r2SCAN + SOC run on SnGa4Sb2Se (space group I-42m), mobile electrons (remark: The undoped crystal's own electrons and holes change the coefficient by 10 μV/K or more up to 10¹⁸ per cm³ at 600 K and up to 10¹⁹ at 900 K, and the second set's often at heavier doping and lower temperature too. Those values hang on the gap, and on giving electrons and holes the same relaxation time. r2SCAN usually makes a gap too narrow. HSE06 gives these bands a gap of 0.59 eV) finished: (S²σ/τ)_max at T = 300 K = 4.2 ×10¹⁰ W/(m K² s), (S²σ/τ)_max at T = 600 K = 16 ×10¹⁰ W/(m K² s), (S²σ/τ)_max at T = 900 K = 34 ×10¹⁰ W/(m K² s)
HSE06 + SOC run on ordered Hg0.5Cd0.5Se (space group P3m1), mobile electrons finished: (S²σ/τ)_max at T = 300 K = 0.85 ×10¹⁰ W/(m K² s), (S²σ/τ)_max at T = 600 K = 2.4 ×10¹⁰ W/(m K² s), (S²σ/τ)_max at T = 900 K = 4.4 ×10¹⁰ W/(m K² s)
r2SCAN+rVV10 run on CaSr2AsN (space group Imma) finished: distance to the convex hull = 16 meV per atom, cohesive energy per atom = 3.98 eV/atom, density ρ = 4.16 g/cm³
r2SCAN + SOC run on ordered CuGaSe1.5S0.5 (space group C2), p-type carriers (remark: The undoped crystal's own electrons and holes change the coefficient by 10 μV/K or more up to 10¹⁸ per cm³ at 900 K, and the second set's often at heavier doping and lower temperature too. Those values hang on the gap, and on giving electrons and holes the same relaxation time. r2SCAN usually makes a gap too narrow. HSE06 gives these bands a gap of 1.51 eV) finished: Seebeck coefficient α for a doping density of 1e+18/cm³ at 300 K = 468 μV/K, Seebeck coefficient α for a doping density of 1e+19/cm³ at 300 K = 280 μV/K, Seebeck coefficient α for a doping density of 1e+20/cm³ at 300 K = 143 μV/K, Seebeck coefficient α for a doping density of 1e+21/cm³ at 300 K = 69 μV/K